In2 Te3 Zr1(010) surface (C2/m), 12.8 Å film | HSEsol | calculated minimum direct band gap 0.728 eV